Simulation summary

We ran DFT (r2SCAN) on an O atom (bonded to 2 In and 1 Ga; 2.60 Å from the defect) at an O vacancy holding one H (charge -1; as H on metal; the missing O was bonded to 3 In and 1 Zn; nearest metals In at 2.1 Å, Zn at 2.3 Å, In at 2.5 Å, In at 2.8 Å and Ga at 3.0 Å) in glassy InGaZnO₄ (remark: not checked against measurements; a learned potential made the glass; it may ionize in a larger cell; metals trap two of the electrons, and in HSE06 such forms are almost never as stable as charge +1; includes a lasting rearrangement of the glass; without the cell's charged background, about 0.2 eV higher per unit of positive charge; with the core hole its sign may differ) and found that its O 1s binding energy shift without final-state effects, relative to the O average in the defect-free film is -0.13 eV and its initial-state ΔBE(O 1s) vs. the same atom without the defect is 0.27 eV.